Computed values

Q: What does DFT (PBEsol) give for the band of the Mo-F stretch of F bonded to Mo (2 modes per cell) at the reacting site before the step O-MoF5* + H2O → O-MoF4(OH)* + HF (earlier: MoF6 binds at O-H and loses F as HF) on OH-terminated α-Al2O3(0001) with 15.3 bridging OH nm⁻² (supercell cross-section 1.4 nm²) (remark: not checked against measurements; rough, from few k-points)?
A: The infrared intensity per cell, sum of the two in-plane polarizations is 290 km/mol.

Q: What does DFT (PBEsol) give for the band of the O-H stretch of OH bonded to Si (9 modes per cell) on Si(111), with one OH on each top Si atom (1.2 nm² cell) (remark: not checked against measurements; an idealized termination)?
A: The out-of-plane IR intensity per cell is 130 km/mol.

Task: estimate the DFT (PBEsol) result for the band of the bend of OH bonded to two Hf (the 3rd highest in wavenumber of 5 such; 4 modes per cell) at the reacting site after the step O-H* + HfCl4 → O-HfCl3* + HCl on hydroxylated (001) face of monoclinic-phase HfO2 with bridge-bonded OH at an areal density of 7.6 nm⁻² (supercell cross-section 1.1 nm²) (remark: not checked against measurements; the product may have lower forms).
Answer: out-of-plane IR intensity per cell 20 km/mol

Q: What does DFT (PBEsol) give for the band of the rock of CH3 bonded to N (mixed with the antisymmetric deformation of CH3 bonded to N; the 2nd highest in wavenumber of 5 such; one mode per cell) at the reacting site after the step O-H* + SiMe2(NMe2)2 → O-SiMe(NMe2)2* + CH4 on α-cristobalite SiO2(101) surface with 4.9 single silanol groups per nm² (supercell cross-section 1.6 nm²) (remark: not checked against measurements; the product may have lower forms; rough, from few k-points)?
A: The infrared intensity per cell, sum of the two in-plane polarizations is 48 km/mol.